Simulation summary

| formula | symmetry | system | theory | remark | result |
|---|---|---|---|---|---|
| substrate-free ZrO2 film with a thickness of 6 cation layers, cut parallel to the (010) plane of the polar Pca21 crystal | - | bulk P along [001], NH-substituted surfaces (2 O replaced per 27 Å² on each) | r2SCAN+rVV10 | not checked against measurements | mean effective coordination number CN_eff for cation plane 1 from the top surface and its counterpart from the bottom surface 5.6; mean effective coordination number CN_eff for cation plane 2 from the top surface and its counterpart from the bottom surface 6.6; mean effective coordination number CN_eff for cation plane 3 from the top surface and its counterpart from the bottom surface 6.8 |
| the aqueous cleavage of the B-O bond of B(OH)2-OSi(OH)3 (a cluster model of borosilicate glass) by HF with H3PO4 | - | 3 further explicit waters, etchant at 1 mol/L, its parts already together, an alternative to the lowest path found, associative path | PBE0-D3(BJ)/SMD//B3LYP-D4 | this method missed its lab check | Gibbs free energy of activation ΔG‡ at 25 °C for the greatest climb from the reactants or any previously reached minimum 60.6 kJ/mol |
| aqueous-phase ligand exchange between [GeF2(OH)2(H2O)2] and HF yielding [GeF3(OH)(H2O)2] + H2O | - | - | ωB97M-V/C-PCM//B3LYP-D4 with no outer waters | not checked against measurements, and ωB97M-V/SMD's mean absolute error on binding constants is 8.1 log units | logarithm of the equilibrium constant (log_10 K) at 25 °C 5.3 |
| 4H-carborundum | - | Ir at the Si position, global-minimum configuration found for each charge state | HSE06 hybrid DFT | its two charges lie on unlike sites or axes; not checked against measurements | ε(+1/0) − E_VBM at ΔV/V = -1.5% (hydrostatic) 1.764 eV; ε(+1/0) − E_VBM at ΔV/V = +1.5% (hydrostatic) 1.745 eV; (+1/0) charge transition level above the VBM at -2% biaxial strain in the (001) plane 1.573 eV; (+1/0) charge transition level above the VBM at +2% biaxial strain in the (001) plane 1.758 eV; defect level E(+1/0) − Ev in the most stable orientation, uniaxially stressed along [100] to -1% strain 1.666 eV; defect level E(+1/0) − Ev in the most stable orientation, uniaxially stressed along [100] to +1% strain 1.737 eV |
| F-43m GaAs host with cadmium incorporated at 3.12% of the gallium lattice positions (6.9×10²⁰ cm⁻³) | - | regularly spaced neutral dopants, constrained to the pristine r2SCAN cell, no SO coupling | TASK on r2SCAN geometries | not checked against measurements | depth of EF below the valence-band edge for rigid undoped-host bands with the same hole count 0.236 eV; DOS at the Fermi level in the rigid-band approximation (undoped host, same hole density) 4.6e+21 per eV per cm³ |
| non-crystalline Ga-Zn oxide of metal composition Ga:Zn = 1:1 | - | Ga atom (bonded to 4 O; 3.69 Å from the defect) at an O vacancy holding two H (charge 0; as two H on metals; the missing O was bonded to 2 Ga and 1 Zn; nearest metals Ga at 1.8 Å, Zn at 1.9 Å, Ga at 2.2 Å, Zn at 3.2 Å and Ga at 3.2 Å) | r2SCAN meta-GGA | not checked against measurements; a learned potential made the glass; with the core hole its sign may differ | Ga 1s XPS binding energy shift (initial-state approximation) referenced to the mean of all Ga sites in the defect-free film 0.06 eV; initial-state ΔBE(Ga 1s) vs. the same atom without the defect -0.29 eV |
| α-cristobalite SiO2(101) with 4.9 OCH3 per nm² | - | recoil ejection of O(CH3) from the surface, kick along the outward normal to the group O(CH3) as a whole, which has 1 O-Si bond to the surface and whose O lies 1.83 Å below the highest atom, 1.63 nm² cell at 0 K, one trajectory after a recoil of 7.224 eV | r2SCAN molecular dynamics | - | change in O(CH3) height from 0 to 177.69 fs 3.51 angstrom |
| gallium mononitride | - | complex formed by a Ga vacancy and Si at the Ga position, charge +1, spin 3/2, about C1 symmetry, nucleus: Si with 4 N at 1.71 to 1.81 Å, part of the defect, 5.15 Å from the atom with the most spin | PBEsol on HSE06 geometries | a state with opposed spins is lower; the ground state is unsure | Voronoi spin population of the atom 0.003 electrons |
| cubic diamond (carbon) | - | Mg substitutional, charge -1, spin 1/2, about C3v symmetry, nucleus: C with 4 C at 1.52 to 1.54 Å, 3.68 Å from the atom with the most spin, mean of 3 alike | PBEsol on HSE06 geometries | not a gapped ground state in this method | carbon-13 contact hyperfine coupling 4.77 MHz; anisotropic ¹³C HFC A_aniso (A∥ = A_iso + 2A_aniso) 1.05 MHz; Voronoi spin population of the atom 0.007 electrons |
| Al1 Os1 | Pm-3m, #221 | 0.2 atomic percent excess osmium | RPBE + transition-state theory with r2SCAN vibrations | the same calculation in r2SCAN missed its lab check on diffusion in compounds; a lower path may exist; uses lower magnetic states in which it wasn't relaxed | local Arrhenius slope at 300 °C, as an activation energy, of the net-transport (not tracer) diffusivity of Al 3.50 eV; log₁₀ of the Al diffusivity for net mass transport (not the tracer diffusivity) in cm²/s at 100 °C -53.8; log₁₀ of the Al diffusivity for net mass transport (not the tracer diffusivity) in cm²/s at 300 °C -37.3; log₁₀ of the Al diffusivity for net mass transport (not the tracer diffusivity) in cm²/s at 400 °C -32.7 |
| tin-doped In2O3 (Ia-3) with [Sn_In] = 1.9×10²¹ cm⁻³ (6.25% of that sublattice) | - | periodically repeated neutral dopants, site with 6 O neighbors and point symmetry -3, r2SCAN lattice constants of the pristine host, no SOC | TASK on r2SCAN geometries | not checked against measurements; another form is close in energy, and other methods may prefer it | host-core-aligned shift of the valence band maximum (VBM) with doping -0.085 eV; valence-band-edge spectral weight after doping 96 %; Sn contribution to the valence band maximum 0.4 %; energy shift of the bottom of the conduction band on doping, with the cores of the host atoms lined up -0.235 eV; conduction-band-edge spectral weight after doping 98 %; Sn share of the CB edge 5.0 % |
| nitrogen substituting for oxygen in amorphous indium gallium zinc oxide (In:Ga:Zn = 5:1:3) | - | per-site values, averaged | DD-PBE0 | a learned potential made the glass; not checked against measurements, and a related check on crystals missed; the sites that gave a value needn't be typical | reaction energy Er for occupying the vacant O site from ½N2 (charge state going from 0 to -1, electron chemical potential at the CBM, negative if downhill) 0.43 eV; reaction energy Er for occupying the vacant O site from ½N2 (charge state going from +2 to -1, electron chemical potential at the CBM, negative if downhill) 0.32 eV |
| InGaZnO4 (amorphous, low density, 5.53 g/cm³) | - | O atom (bonded to 2 In and 1 Ga; 3.73 Å from the defect) at interstitial H (charge +1; as a hydroxyl; nearest metals In at 2.6 Å, In at 2.7 Å, Zn at 2.8 Å, Zn at 3.0 Å and In at 3.1 Å) | HSE06 on r2SCAN geometries | such values missed their lab check; a learned potential made the glass | ¹⁷O quadrupole coupling constant (C_Q) 5.57 MHz |
| *PH3 → *PH2 + *H on CoSi2(111) (Si-terminated) | - | - | rev-vdW-DF2 | - | P-H separation at the saddle point for the dissociating bond 1.77 angstrom; ν‡ (magnitude of the imaginary frequency, fixed slab) 749 cm-1; q_ads(TS), net Bader charge -0.29 e; zero-point energy correction to the forward activation energy -0.13 eV |
| gas-phase dissociative ionization e⁻ + GeMe2Cl2 → GeMeCl2⁺ + CH3 + 2 e⁻ | - | - | B2GP-PLYP-D3(BJ)//ωB97X-D3(BJ) | not checked against measurements | thermochemical onset at 0 K 10.98 eV |
| H interstitial near the SiO2/4H-SiC(1-100) interface | - | 2.9 Å into the 4H-SiC from interface 1, bonded to 1 C + 1 Si at charge +1, bonded to 3 Si at charge -1 | HSE06 hybrid DFT | one site in one model; a metastable level; this method missed its lab check | thermodynamic transition level ε(+1/0) relative to the 4H-SiC valence band maximum 2.47 eV; +1/0 transition level below the CBM of 4H-SiC 0.66 eV; Fermi level above the amorphous SiO2 VBM at which charge states +1 and 0 have equal formation energy 4.63 eV; EC − Et (+1/0, a-SiO2) 2.85 eV |
| Cl substituting for Ni at the (011) twin boundary in MnP-type NiSi | - | substituting for Ni 2.8 Å from the boundary plane, one solute atom per 0.66 nm² | r2SCAN meta-GGA | not checked against measurements | ΔE_seg from a substitutional site in bulk NiSi (negative = attractive) -0.24 eV |
| bare Si(100) p(2×2) surface with tilted dimers | - | C atom (in C2H6Pt; bonded to 3 H and Pt; one of 2 alike) of reacted Pt(MeCp)Me3 (split into C8H13Pt (on Si) and CH3 (on Si)), areal coverage of 0.85 per square nanometer | HSE06 ΔSCF on r2SCAN+rVV10 geometries | not checked against measurements; other products may be lower | core-level C 1s binding-energy shift (relative to C bonded to 3 H and Pt in gaseous Pt(MeCp)Me3) -0.57 eV |
| a-SiOC (9 at.% C, H-free, Si42C10O64 supercell) | - | reaction Si-O + H2 → Si-H + H-O of one molecule with one Si-O bond, one bond chosen as representative, 1.61 Å long, coordination 4 O at the attacked Si and 2 Si at the leaving O, angle at that O 129° | r2SCAN+rVV10 | the glass is a bond-switching model; the attacked bond doesn't fully break | ΔZPE‡ relative to the separated gas molecule and glass host 0.13 eV; zero-point contribution to the energy of reaction (referenced to the isolated molecule and pristine glass) 0.26 eV |
| CH3(ads) on NbSi2(10-12) with Si termination | - | - | detailed balance with unit sticking on rev-vdW-DF2 | this method missed its lab check on binding energies | desorption rate constant at 200 °C, log10(k/s⁻¹) -9.3; desorption rate constant at 300 °C, log10(k/s⁻¹) -4.8; desorption rate constant at 400 °C, log10(k/s⁻¹) -1.7 |
| clean Cu(111) | - | reaction triazole → C2H3N3* (with its ring open; triazole = 1,2,4-triazole), lateral cell area: 0.88 nm² | r2SCAN+rVV10 | this method missed its lab check on barriers | Ea from the adsorbed state 1.79 eV; ΔE‡ relative to the separated reactants 0.84 eV |
| gas-phase dissociative ionization e⁻ + HfCl3(NMe2) → HfCl2(NMe2) + Cl⁺ + 2 e⁻ | - | - | B2GP-PLYP-D3(BJ)//ωB97X-D3(BJ) | not checked against measurements | thermochemical onset at 0 K 18.22 eV |
| monoclinic Hf0.5Zr0.5O2 (P21/c) alloyed with Lu and Ta at 12.5% and 12.5% of the metal sites, respectively | - | relaxed lattice parameters and positions (zero stress), one Hf12Zr12Lu4Ta4O64 SQS, no configurational averaging | r2SCAN meta-GGA | not checked against measurements | ΔE relative to the polar Pca2_1 phase -44.7 meV per formula unit |
| chlorine substituting for oxygen in amorphous indium gallium zinc oxide (In:Ga:Zn = 1:1:4) | - | on the oxygen site formerly bound to gallium at 1.84 Å, zinc at 1.99 and 2.25 Å and indium at 2.18 Å, Fermi energy at the conduction band edge, with respect to ½Cl2 and ½O2 | r2SCAN meta-GGA | a learned potential made the glass; not checked against measurements; one site in one model; in a larger cell the conduction band may take its electrons | E^f (q = -1) 2.93 eV |